Relaxed structures from a DFT study of TaN (P-62m); ε-phase structure, in tension along [10-10]

They can include metastable forms, forms that only their symmetry keeps from distorting, and reference structures, such as a clean host or a free molecule. Many lattices were held, and may come from another functional.

The crystal (TaN), relaxed in r2SCAN with its tensile strain held at 1% and its other strains free:
{"group": "Amm2", "cell": {"a": 2.905, "b": 9.098, "c": 5.184}, "sites": [["N", "2a", 0, 0, 0.6075], ["N", "4d", 0, 0.196, 0.1955], ["Ta", "2a", 0, 0, 0.0009], ["Ta", "4e", 0.5, 0.1664, 0.5003]]}

The crystal (TaN), relaxed in r2SCAN with its tensile strain held at 2.5% and its other strains free:
{"group": "Amm2", "cell": {"a": 2.898, "b": 9.234, "c": 5.157}, "sites": [["N", "2a", 0, 0, 0.6072], ["N", "4d", 0, 0.1956, 0.1945], ["Ta", "2a", 0, 0, 0.0022], ["Ta", "4e", 0.5, 0.1662, 0.5008]]}

The crystal (TaN), relaxed in r2SCAN with its tensile strain held at 5% and its other strains free:
{"group": "Amm2", "cell": {"a": 2.888, "b": 9.459, "c": 5.115}, "sites": [["N", "2a", 0, 0, 0.6065], ["N", "4d", 0, 0.1949, 0.1931], ["Ta", "2a", 0, 0, 0.0042], ["Ta", "4e", 0.5, 0.1658, 0.5015]]}

The crystal (TaN), relaxed in r2SCAN with its tensile strain held at 7.5% and its other strains free:
{"group": "Amm2", "cell": {"a": 2.88, "b": 9.684, "c": 5.068}, "sites": [["N", "2a", 0, 0, 0.6058], ["N", "4d", 0, 0.1942, 0.1918], ["Ta", "2a", 0, 0, 0.0063], ["Ta", "4e", 0.5, 0.1654, 0.5022]]}

The crystal (TaN), relaxed in r2SCAN with its tensile strain held at 10% and its other strains free:
{"group": "Amm2", "cell": {"a": 2.872, "b": 9.909, "c": 5.024}, "sites": [["N", "2a", 0, 0, 0.6048], ["N", "4d", 0, 0.1934, 0.1907], ["Ta", "2a", 0, 0, 0.0082], ["Ta", "4e", 0.5, 0.1652, 0.5029]]}

The crystal (TaN), relaxed in r2SCAN with its tensile strain held at 12.5% and its other strains free:
{"group": "Amm2", "cell": {"a": 2.868, "b": 10.134, "c": 4.968}, "sites": [["N", "2a", 0, 0, 0.6035], ["N", "4d", 0, 0.1927, 0.1894], ["Ta", "2a", 0, 0, 0.0106], ["Ta", "4e", 0.5, 0.1649, 0.5036]]}

The crystal (TaN), relaxed in r2SCAN with its tensile strain held at 15% and its other strains free:
{"group": "Amm2", "cell": {"a": 2.863, "b": 10.36, "c": 4.912}, "sites": [["N", "2a", 0, 0, 0.6021], ["N", "4d", 0, 0.1919, 0.1879], ["Ta", "2a", 0, 0, 0.0133], ["Ta", "4e", 0.5, 0.1649, 0.5044]]}

The crystal (TaN), relaxed in r2SCAN with its tensile strain held at 17.5% and its other strains free:
{"group": "Amm2", "cell": {"a": 2.86, "b": 10.585, "c": 4.848}, "sites": [["N", "2a", 0, 0, 0.6003], ["N", "4d", 0, 0.1912, 0.1863], ["Ta", "2a", 0, 0, 0.0165], ["Ta", "4e", 0.5, 0.1648, 0.5053]]}

The crystal (TaN), relaxed in r2SCAN with its tensile strain held at 22.5% and its other strains free:
{"group": "Amm2", "cell": {"a": 2.852, "b": 11.035, "c": 4.669}, "sites": [["N", "2a", 0, 0, 0.5911], ["N", "4d", 0, 0.1899, 0.1807], ["Ta", "2a", 0, 0, 0.029], ["Ta", "4e", 0.5, 0.1647, 0.5092]]}

The crystal (TaN), relaxed in r2SCAN with its tensile strain held at 25% and its other strains free:
{"group": "Amm2", "cell": {"a": 2.846, "b": 11.26, "c": 4.468}, "sites": [["N", "2a", 0, 0, 0.5706], ["N", "4d", 0, 0.1902, 0.1721], ["Ta", "2a", 0, 0, 0.0503], ["Ta", "4e", 0.5, 0.1638, 0.5174]]}

The crystal (TaN), relaxed in r2SCAN with its tensile strain held at 20% and its other strains free:
{"group": "Amm2", "cell": {"a": 2.855, "b": 10.81, "c": 4.768}, "sites": [["N", "2a", 0, 0, 0.5965], ["N", "4d", 0, 0.1903, 0.184], ["Ta", "2a", 0, 0, 0.0218], ["Ta", "4e", 0.5, 0.1648, 0.5068]]}

The crystal (TaN), relaxed in PBEsol with its tensile strain held at 1% and its other strains free:
{"group": "Amm2", "cell": {"a": 2.891, "b": 9.065, "c": 5.164}, "sites": [["N", "2a", 0, 0, 0.6066], ["N", "4d", 0, 0.1964, 0.1959], ["Ta", "2a", 0, 0, 0.001], ["Ta", "4e", 0.5, 0.1664, 0.5003]]}

The crystal (TaN), relaxed in PBEsol with its tensile strain held at 2.5% and its other strains free:
{"group": "Amm2", "cell": {"a": 2.884, "b": 9.2, "c": 5.137}, "sites": [["N", "2a", 0, 0, 0.6064], ["N", "4d", 0, 0.1961, 0.1948], ["Ta", "2a", 0, 0, 0.0024], ["Ta", "4e", 0.5, 0.166, 0.5008]]}

The crystal (TaN), relaxed in PBEsol with its tensile strain held at 5% and its other strains free:
{"group": "Amm2", "cell": {"a": 2.874, "b": 9.424, "c": 5.092}, "sites": [["N", "2a", 0, 0, 0.6057], ["N", "4d", 0, 0.1953, 0.1932], ["Ta", "2a", 0, 0, 0.0046], ["Ta", "4e", 0.5, 0.1656, 0.5017]]}

The crystal (TaN), relaxed in PBEsol with its tensile strain held at 7.5% and its other strains free:
{"group": "Amm2", "cell": {"a": 2.866, "b": 9.648, "c": 5.045}, "sites": [["N", "2a", 0, 0, 0.6047], ["N", "4d", 0, 0.1946, 0.1918], ["Ta", "2a", 0, 0, 0.0067], ["Ta", "4e", 0.5, 0.1652, 0.5025]]}

The crystal (TaN), relaxed in PBEsol with its tensile strain held at 10% and its other strains free:
{"group": "Amm2", "cell": {"a": 2.86, "b": 9.873, "c": 4.992}, "sites": [["N", "2a", 0, 0, 0.6034], ["N", "4d", 0, 0.1939, 0.1904], ["Ta", "2a", 0, 0, 0.0091], ["Ta", "4e", 0.5, 0.1649, 0.5033]]}

The crystal (TaN), relaxed in PBEsol with its tensile strain held at 12.5% and its other strains free:
{"group": "Amm2", "cell": {"a": 2.853, "b": 10.097, "c": 4.937}, "sites": [["N", "2a", 0, 0, 0.6019], ["N", "4d", 0, 0.1931, 0.189], ["Ta", "2a", 0, 0, 0.0116], ["Ta", "4e", 0.5, 0.1647, 0.5043]]}

The crystal (TaN), relaxed in PBEsol with its tensile strain held at 15% and its other strains free:
{"group": "Amm2", "cell": {"a": 2.848, "b": 10.322, "c": 4.876}, "sites": [["N", "2a", 0, 0, 0.5999], ["N", "4d", 0, 0.1924, 0.1873], ["Ta", "2a", 0, 0, 0.0147], ["Ta", "4e", 0.5, 0.1646, 0.5054]]}

The crystal (TaN), relaxed in PBEsol with its tensile strain held at 20% and its other strains free:
{"group": "Amm2", "cell": {"a": 2.839, "b": 10.77, "c": 4.697}, "sites": [["N", "2a", 0, 0, 0.5904], ["N", "4d", 0, 0.1911, 0.1821], ["Ta", "2a", 0, 0, 0.0266], ["Ta", "4e", 0.5, 0.1638, 0.5094]]}

The crystal (TaN), relaxed in PBEsol with its tensile strain held at 22.5% and its other strains free:
{"group": "Amm2", "cell": {"a": 2.834, "b": 10.995, "c": 4.533}, "sites": [["N", "2a", 0, 0, 0.5709], ["N", "4d", 0, 0.1917, 0.1775], ["Ta", "2a", 0, 0, 0.0431], ["Ta", "4e", 0.5, 0.1626, 0.5155]]}

The crystal (TaN), relaxed in PBEsol with its tensile strain held at 18.55% and its other strains free:
{"group": "Amm2", "cell": {"a": 2.842, "b": 10.64, "c": 4.757}, "sites": [["N", "2a", 0, 0, 0.5941], ["N", "4d", 0, 0.1914, 0.1839], ["Ta", "2a", 0, 0, 0.0224], ["Ta", "4e", 0.5, 0.164, 0.5079]]}

The crystal (TaN), relaxed in PBEsol with its tensile strain held at 17.5% and its other strains free:
{"group": "Amm2", "cell": {"a": 2.843, "b": 10.546, "c": 4.796}, "sites": [["N", "2a", 0, 0, 0.5963], ["N", "4d", 0, 0.1917, 0.185], ["Ta", "2a", 0, 0, 0.0198], ["Ta", "4e", 0.5, 0.1642, 0.507]]}

The crystal (TaN), relaxed in RPBE with its tensile strain held at 1% and its other strains free:
{"group": "Amm2", "cell": {"a": 2.932, "b": 9.189, "c": 5.235}, "sites": [["N", "2a", 0, 0, 0.6079], ["N", "4d", 0, 0.1958, 0.1953], ["Ta", "2a", 0, 0, 0.0009], ["Ta", "4e", 0.5, 0.1664, 0.5003]]}

The crystal (TaN), relaxed in RPBE with its tensile strain held at 2.5% and its other strains free:
{"group": "Amm2", "cell": {"a": 2.925, "b": 9.325, "c": 5.208}, "sites": [["N", "2a", 0, 0, 0.6076], ["N", "4d", 0, 0.1955, 0.1943], ["Ta", "2a", 0, 0, 0.0022], ["Ta", "4e", 0.5, 0.1661, 0.5007]]}

The crystal (TaN), relaxed in RPBE with its tensile strain held at 5% and its other strains free:
{"group": "Amm2", "cell": {"a": 2.916, "b": 9.552, "c": 5.164}, "sites": [["N", "2a", 0, 0, 0.607], ["N", "4d", 0, 0.1947, 0.1929], ["Ta", "2a", 0, 0, 0.0042], ["Ta", "4e", 0.5, 0.1657, 0.5015]]}

The crystal (TaN), relaxed in RPBE with its tensile strain held at 7.5% and its other strains free:
{"group": "Amm2", "cell": {"a": 2.908, "b": 9.78, "c": 5.117}, "sites": [["N", "2a", 0, 0, 0.6063], ["N", "4d", 0, 0.194, 0.1916], ["Ta", "2a", 0, 0, 0.0062], ["Ta", "4e", 0.5, 0.1653, 0.5022]]}

The crystal (TaN), relaxed in RPBE with its tensile strain held at 10% and its other strains free:
{"group": "Amm2", "cell": {"a": 2.901, "b": 10.007, "c": 5.07}, "sites": [["N", "2a", 0, 0, 0.6053], ["N", "4d", 0, 0.1933, 0.1905], ["Ta", "2a", 0, 0, 0.0083], ["Ta", "4e", 0.5, 0.1651, 0.5028]]}

The crystal (TaN), relaxed in RPBE with its tensile strain held at 12.5% and its other strains free:
{"group": "Amm2", "cell": {"a": 2.896, "b": 10.235, "c": 5.015}, "sites": [["N", "2a", 0, 0, 0.6041], ["N", "4d", 0, 0.1926, 0.1892], ["Ta", "2a", 0, 0, 0.0105], ["Ta", "4e", 0.5, 0.1649, 0.5035]]}

The crystal (TaN), relaxed in RPBE with its tensile strain held at 15% and its other strains free:
{"group": "Amm2", "cell": {"a": 2.889, "b": 10.462, "c": 4.963}, "sites": [["N", "2a", 0, 0, 0.6026], ["N", "4d", 0, 0.1917, 0.1879], ["Ta", "2a", 0, 0, 0.0131], ["Ta", "4e", 0.5, 0.165, 0.5043]]}

The crystal (TaN), relaxed in RPBE with its tensile strain held at 17.5% and its other strains free:
{"group": "Amm2", "cell": {"a": 2.886, "b": 10.69, "c": 4.895}, "sites": [["N", "2a", 0, 0, 0.6007], ["N", "4d", 0, 0.1911, 0.1861], ["Ta", "2a", 0, 0, 0.0166], ["Ta", "4e", 0.5, 0.1649, 0.5053]]}

The crystal (TaN), relaxed in RPBE with its tensile strain held at 22.5% and its other strains free:
{"group": "Amm2", "cell": {"a": 2.88, "b": 11.145, "c": 4.694}, "sites": [["N", "2a", 0, 0, 0.5893], ["N", "4d", 0, 0.19, 0.18], ["Ta", "2a", 0, 0, 0.0309], ["Ta", "4e", 0.5, 0.1644, 0.5099]]}

The crystal (TaN), relaxed in RPBE with its tensile strain held at 20% and its other strains free:
{"group": "Amm2", "cell": {"a": 2.884, "b": 10.917, "c": 4.808}, "sites": [["N", "2a", 0, 0, 0.5969], ["N", "4d", 0, 0.1904, 0.1836], ["Ta", "2a", 0, 0, 0.0221], ["Ta", "4e", 0.5, 0.1647, 0.5069]]}
